formula; symmetry; system; functional; remark; result
monoclinic zirconium dioxide; -; complex formed by Al substituting for Zr and Sc substituting for Zr (Al_Zr–Sc_Zr), charge -1, spin 1/2, about C1 symmetry, nucleus: O with 3 Zr at 2.05 to 2.19 Å, 2.77 Å from the atom with the most spin; r2SCAN on HSE06 geometries; "this charge is never the stable one; in a test radical the isotropic part was over 25% off the all-electron value"; "isotropic ¹⁷O hyperfine coupling a -10.3 MHz; axial ¹⁷O hyperfine coupling b (A∥ = a + 2b) -7.80 MHz"
corundum (aluminum oxide); -; Rh substituting for Al (Rh_Al), charge +2, spin 1, about C1 symmetry, nucleus: O with 3 Al at 1.90 to 2.08 Å and 1 Rh at 1.95 Å, 1.95 Å from the atom with the most spin; DD-PBE0 on HSE06 geometries; -; "isotropic ¹⁷O hyperfine coupling a -3.66 MHz; axial ¹⁷O hyperfine coupling b (A∥ = a + 2b) -5.53 MHz; quadrupole coupling eQVzz/h of ¹⁷O -5.21 MHz; net spin on the atom (in its Voronoi cell) 0.044 electrons"
polar orthorhombic hafnia; Pca2_1; complex formed by Y substituting for Hf and an O vacancy defect (Y_Hf–Vac_O), charge +2, spin 1/2, on the O site with 3 Hf at a mean 2.10 Å, about C1 symmetry, nucleus: O with 3 Hf at 2.05 to 2.33 Å and 1 O at 2.30 Å, 2.3 Å from the atom with the most spin; r2SCAN on HSE06 geometries; "the electron may be partly the host's own; in a test radical the isotropic part was over 25% off the all-electron value"; "isotropic ¹⁷O hyperfine coupling a -60.7 MHz; axial ¹⁷O hyperfine coupling b (A∥ = a + 2b) -58.5 MHz"
ordered Hf0.5Zr0.5O2; Pc; complex formed by Mg substituting for Hf and Y substituting for Hf (Mg_Hf–Y_Hf), polar orthorhombic phase, Hf and Zr in alternate (001) planes, charge 0, spin 1/2, about C1 symmetry, nucleus: O with 2 Hf at 2.09 to 2.13 Å, 1 O at 2.17 Å and 1 Zr at 2.21 Å, 2.17 Å from the atom with the most spin; DD-PBE0 on HSE06 geometries; a lower, rearranged state exists; "isotropic ¹⁷O hyperfine coupling a -56.7 MHz; axial ¹⁷O hyperfine coupling b (A∥ = a + 2b) -59.4 MHz; quadrupole coupling eQVzz/h of ¹⁷O -5.10 MHz; net spin on the atom (in its Voronoi cell) 0.362 electrons"
rocksalt magnesia; -; complex formed by Ti substituting for Mg and a H interstitial defect (Ti_Mg–H_i), charge 0, spin 1/2, about Cs symmetry, nucleus: O with 1 H at 2.01 Å, 5 Mg at 2.01 to 2.26 Å and 1 Ti at 2.15 Å, 2.15 Å from the atom with the most spin, mean of 2 alike; PBEsol on HSE06 geometries; -; "isotropic ¹⁷O hyperfine coupling a 4.56 MHz; axial ¹⁷O hyperfine coupling b (A∥ = a + 2b) -3.21 MHz; quadrupole coupling eQVzz/h of ¹⁷O 1.71 MHz; net spin on the atom (in its Voronoi cell) 0.015 electrons"
beta-Ga2O3; C2/m; Ag on Ga's site, charge -1, spin 1/2, on the Ga site with 6 O at a mean 2.00 Å, about C1 symmetry, nucleus: O with 2 Ga at 1.80 Å and 1 Ag at 2.08 Å, 2.08 Å from the atom with the most spin; PBEsol on HSE06 geometries; -; "isotropic ¹⁷O hyperfine coupling a -75.6 MHz; axial ¹⁷O hyperfine coupling b (A∥ = a + 2b) -15.8 MHz; quadrupole coupling eQVzz/h of ¹⁷O 7.14 MHz; net spin on the atom (in its Voronoi cell) 0.103 electrons"